Simulation summary

Q: What does r2SCAN+rVV10 give for P63/mmc InGaO3(0001) on Fd-3m Si(111)?
A: The work of separation is 2.06 J/m² and the interface dipole is -0.14 eV.

Task: estimate the r2SCAN+rVV10 result for I41md NbAs(001) on I41/a ZrGeO4(001) (remark: this method failed a lab check: work of separation).
Answer: work of separation 0.94 J/m²

Q: What does r2SCAN+rVV10 give for cubic C (110) covered by orthorhombic MoO3 (100)?
A: The work of separation is 0.91 J/m² and the interface dipole is 1.94 eV.

Q: What does r2SCAN+rVV10 give for trigonal CaCd2Sb2 (10-11) covered by SiO2 (101) (I-42d)?
A: The work of separation is 0.46 J/m².

Q: What does r2SCAN+rVV10 give for tetragonal NbAs (001) covered by A15 Nb3Au (100) (remark: the work of separation and contact potential missed their lab checks)?
A: The work of separation is 2.56 J/m² and the contact potential is 0.09 eV.

Q: What does r2SCAN+rVV10 give for Pnma SrHfO3(001) on F-43m InSb(110)?
A: The work of separation is 0.60 J/m² and the interface dipole is -0.74 eV.

Q: What does r2SCAN+rVV10 give for SiO2 (001) (I-42d) covered by cubic GeTe (100)?
A: The work of separation is 0.17 J/m², the shortest distance across is 2.76 Å and the interface dipole is 0.19 eV.